First-principles data

r2SCAN+rVV10 gives orthorhombic CaPbO3 [Pnma] a shear modulus of 59 GPa and a Young's modulus of 154 GPa.